We ran r2SCAN+rVV10 with HSE06 band edges on the V_Se defect in InBiBa2Se5 in Cmc2_1, no. 36 (Wyck. 4a, frac. coords. 0 0.5 0.91, most defect-favoring growth limit) (remark: further charges may be stable) and found that its formation energy with Fermi level in mid gap is 1.31 eV.